crystal, space group, system, functional, remark, surface energy per unit area [J m-2]
Sr8Ca, I4/mmm, "(001) surface, 5.9 Å film", PBEsol, -, 0.4
TaNb2, I4/mmm, "(001) surface, 9.8 Å film", MACE-MPA-0 (machine-learned potential), -, 2.2
Zn2HgS2Se(11-20), P3m1, 9.9 Å film, Stillinger-Weber (force field), -, 0.9
Hf2TaGe6, C222, "(001) surface, 6.9 Å film", HSE06, doubtful: it includes the strain energy of another functional's geometry, 1.8
FePt5, P-62m, "(10-10) surface, 12.4 Å film", MEAM (force field), -, 2.4
Pt2Co(001), Cmcm, 7.6 Å film, SevenNet-l3i5 (machine-learned potential), -, 2.0
Zn5Cu6Ge(001), P2/m, 6.4 Å film, vdW-DF3-opt1, doubtful: it includes the strain energy of another functional's geometry, 1.3
PtZrSi(10-10), P6_3mc, 3.6 Å film, PBEsol, -, 2.3
ZnCuHf(10-10), P-62m, 11.7 Å film, PET-OMAD-S (machine-learned potential), -, 2.2
Bi2S2Se(010), Immm, 5.5 Å film, r2SCAN, -, 0.1
Zn4Ru(110), I4/m, 17.7 Å film, MACE-MPA-0 (machine-learned potential), -, 0.9
LaNiAu2, Cmcm, "(001) surface, 11.2 Å film", vdW-DF-C09, doubtful: it includes the strain energy of another functional's geometry, 1.8
Mg2B, P-3m1, "(11-20) surface, 6.3 Å film", PBEsol, -, 1.2
InSbSe3, Pnma, "(100) surface, 10.1 Å film", PET-OMAD-S (machine-learned potential), -, 0.3
Ti2AgCu3, P3m1, "(11-20) surface, 8.1 Å film", PBEsol, -, 1.5
TiCeGe(001), P4/nmm, 15.5 Å film, LDA, doubtful: it includes the strain energy of another functional's geometry, 0.9